{"formula": "orthorhombic Nb3Ni2Ta", "sg": "Fmm2", "xc": "DFT-PBEsol", "remark": "without LO-TO splitting", "top zone-centre optical mode [1/cm]": 326}
{"formula": "MoSnSSe3", "sg": "P3m1", "case": "at 1.5 GPa", "xc": "DFT (LDA)", "N(E) within ~0.2 eV of EF [states/eV per atom]": 0.298}